First-principles data

CrNiPt2 [P4/mmm] | r²SCAN | shear modulus 113 GPa | Young's modulus 289 GPa | Poisson ratio 0.28 | density 15.2 g/cm³ | hydrostatic bulk modulus 219 GPa | universal anisotropy index 0.45
HgMnI3 [P-1] | r2SCAN+U+rVV10 | distance to the next valence band of its spin 0.10 eV
Sc2Zr2Ir3 [R-3m] | r²SCAN | formation energy -0.97 eV per atom
CuC12N4H8Br2 [P-1] | r2SCAN+rVV10 | mean Bader charge (Cu) 1.01 e | mean Bader charge (C) 0.36 e | mean Bader charge (N) -1.30 e | mean Bader charge (H) 0.13 e | mean Bader charge (Br) -0.58 e
Y3RhAu [P21/c] | r²SCAN | nearest neighbours (Y–Rh) 2.75 Å | nearest neighbours (Y–Au) 2.90 Å
RbAgHfTeSeS [P21/m] | r2SCAN+rVV10 | field gradient Vzz (Hf) 8.98 ×10²¹ V/m² | field gradient's asymmetry (Hf) 0.97 | quadrupole coupling size (Hf) 731 MHz | highest NQR line (Hf) 141 MHz | field gradient Vzz (Te) 22.3 ×10²¹ V/m² | field gradient's asymmetry (Te) 0.09
ScCu5Zn7 [Imm2] | r²SCAN | interband ε2 (0.5 eV) 199 | interband ε2 (0.75 eV) 84 | interband ε2 (1 eV) 51 | interband ε2 (1.25 eV) 28 | interband ε2 (1.5 eV) 22 | interband ε2 (2 eV) 12
Cu2GeF6 [P42/mnm] | r²SCAN | resistivity times mean free path along worst axis 493 ×10⁻¹⁶ Ω m²
CaY2CuAu2In3 [Amm2] | r²SCAN | resistivity times mean free path along worst axis 29.9 ×10⁻¹⁶ Ω m²
KSn3Cl7 [C2/m] | r2SCAN+rVV10 | hole mass (at 2° from [101]) 0.84 m_e | hole mass (along b) 1.5 m_e | hole mass (at 13° from [10−1]) 5.0 m_e
Y3IrSn [Cmcm] | r²SCAN | mean interband ε2 from 800 to 2500 nm 28
Ba2P7Br [P21/m] | r2SCAN+rVV10 | electron effective mass 0.74 electron masses